Task: estimate the HSE03 result for the (10-10) surface of La3Bi2Se (P-3m1) (7.8 Å film).
Answer: work function Φ 2.9 eV

Q: What does r²SCAN give for B substituting for C (next to 5 Ti and 1 Zr) in TiZrCN (P4mm) (1 in 8)?
A: The lattice constant a is 3.185 Å, the unit-cell parameter c is 9.007 Å, the doped-site bond distance d_avg, averaged over the 6 nearest neighbours is 2.240 Å and the lattice volume change on a per-atom basis is 0.667 %.

Task: estimate the SOGGA11 result for a sulfur-on-selenium substitution (site 1 of 2) in Y₄AsSe₃ (No. 139) (1 out of 12).
Answer: average DOS within approximately ±0.4 eV of the Fermi level 0.418 states/eV per atom

Task: estimate the PET-MAD-S 1.6 (machine-learned potential) result for Ga substituting for Al in Sc3Pt2Al (C2/m) (1 in 6).
Answer: ΔE_sub -0.2 eV